First-principles data

* C2H4 adsorbed on TiN(111) with a full monolayer of NH at the next N lattice sites, coverage 1.08 × 10¹⁴ cm⁻², molecular state: vdW-DF2 (remark: not checked against measurements; an idealized termination) adsorption energy, defined as E(adsorbate/surface) − E(surface) − E(free adsorbate) -0.21 eV
* Ta(NMe2)5 adsorbed on hydroxylated rutile SnO2(110), with 4.7 terminal OH and 4.7 bridging OH per nm², coverage 0.78 × 10¹⁴ cm⁻², molecular state: r2SCAN+rVV10 (remark: not checked against measurements; the gap nearly closes, so it's sensitive to the cell and method; depends on the slab's thickness) adsorption energy, defined as E(adsorbate/surface) − E(surface) − E(free adsorbate) -0.96 eV
* HF adsorbed on hydroxylated wurtzite ZnO(10-10), with 3.0 terminal OH, 3.0 bridging OH and 3.0 H2O per nm², coverage 0.75 per nm², intact: HSE06-D3//r2SCAN+rVV10 (remark: not checked against measurements; at best metastable, as a reacted form is lower in r2SCAN+rVV10) adsorption energy, defined as E(adsorbate/surface) − E(surface) − E(free adsorbate) -0.80 eV
* acetylacetone (enol) adsorbed on fluorinated bixbyite In2O3(111), with 3.4 bridging F per nm², coverage 0.56 per nm², intact: HSE06-D3//r2SCAN+rVV10 (remark: not checked against measurements; at best metastable, as a reacted form is lower in r2SCAN+rVV10; a bond of the surface opens) adsorption energy, defined as E(adsorbate/surface) − E(surface) − E(free adsorbate) -1.73 eV
* bis(1-dimethylamino-2-propoxo)nickel adsorbed on α-cristobalite SiO2(101) with 4.9 single silanols per nm², coverage 0.61 per nm², intact: RPBE-D3//r2SCAN+rVV10 (remark: the same calculation in r2SCAN+rVV10 missed its lab check) adsorption energy, defined as E(adsorbate/surface) − E(surface) − E(free adsorbate) -1.69 eV
* InCl3 adsorbed on bare NiAl(110), coverage 1.08 per nm², intact: rev-vdW-DF2 (remark: the same calculation in r2SCAN+rVV10 missed its lab check; counts from the monomer, though the vapour can be largely dimers) adsorption energy, defined as E(adsorbate/surface) − E(surface) − E(free adsorbate) -2.44 eV
* cyclo[CH(CH(CH3)2)CH2CH2CH(CH3)CH2CH2] adsorbed on Ru(10-15): r2SCAN+rVV10//rev-vdW-DF2 (remark: the same calculation in rev-vdW-DF2 missed its lab check) energy of adsorption (negative = exothermic) -1.70 eV, formation energy referenced to gas-phase CH4 and H2 5.40 eV
* Si2H6 adsorbed on hydroxylated monoclinic ZrO2(-111), with 4.5 bridging OH per nm², coverage 0.75 per nm², intact: ωB97M-V//r2SCAN+rVV10 (remark: not checked against measurements; a bond of the surface opens) adsorption energy, defined as E(adsorbate/surface) − E(surface) − E(free adsorbate) -0.85 eV
* adsorbed CH3N(CH3)CH2C(CH3)O on NiSi(111) (mixed Ni/Si termination, O precoverage 10.4 nm⁻²), lateral cell area: 1.16 nm²: optB88-vdW//rev-vdW-DF2 (remark: the same calculation in rev-vdW-DF2 missed its lab check on clean surfaces; the surface itself rearranges; the layer rearranges into a lower form than its reference; the layer has a lower arrangement that the search missed; the search may have missed a lower arrangement of the layer; may include a further rebuilding of the surface) energy of adsorption (negative = exothermic) -3.46 eV, ΔΔE_ads vs. clean surface (positive = weaker binding) -0.66 eV
* hexafluoroacetylacetone (enol) adsorbed on bare α-MoO3(010), coverage 0.77 × 10¹⁴ cm⁻², molecular state: r2SCAN+rVV10 (remark: not checked against measurements) adsorption energy, defined as E(adsorbate/surface) − E(surface) − E(free adsorbate) -0.47 eV
* SnF4 adsorbed on the hydroxylated α-Al2O3 (0001) surface (15.3 bridging OH nm⁻²), coverage 0.73 × 10¹⁴ cm⁻², molecular state: RPBE-D3//r2SCAN+rVV10 (remark: not checked against measurements; at best metastable, as a reacted form is lower in r2SCAN+rVV10; a bond of the surface opens) adsorption energy, defined as E(adsorbate/surface) − E(surface) − E(free adsorbate) -1.67 eV
* BH3 adsorbed on bare Mo(110), coverage 0.89 per nm², intact: r2SCAN+rVV10 (remark: this method missed its lab check; counts from the monomer, though the vapour can be largely dimers) adsorption energy, defined as E(adsorbate/surface) − E(surface) − E(free adsorbate) -3.18 eV
* B2H6 adsorbed on bare bixbyite Y2O3(111), coverage 0.52 per nm², intact: r2SCAN+rVV10 (remark: not checked against measurements; at best metastable, as a reacted form is lower in r2SCAN+rVV10) adsorption energy, defined as E(adsorbate/surface) − E(surface) − E(free adsorbate) -0.67 eV
* AlMe2(OiPr) adsorbed on Si(110), with one H on each top Si atom, coverage 0.80 × 10¹⁴ cm⁻², molecular state: ωB97M-V//r2SCAN+rVV10 (remark: not checked against measurements; counts from the monomer, though the vapour can be largely dimers) adsorption energy, defined as E(adsorbate/surface) − E(surface) − E(free adsorbate) -0.62 eV
* RuCp2 adsorbed on Ir(111), with a quarter layer of O in fcc hollows (2×2), coverage 0.98 × 10¹⁴ cm⁻², molecular state: r2SCAN+rVV10 (remark: not checked against measurements; partly dissociated, with a bond stretched by over 18%) adsorption energy, defined as E(adsorbate/surface) − E(surface) − E(free adsorbate) -1.25 eV
* IrF6/IrAl(110) with mixed Al/Ir termination: optB88-vdW//rev-vdW-DF2 (remark: the same calculation in rev-vdW-DF2 missed its lab check; the surface itself rearranges; some starts fell apart, so it may be short-lived) energy of adsorption (negative = exothermic) -4.70 eV, ΔE_f (vs. Ir(s), HF(g), H2(g)) 0.89 eV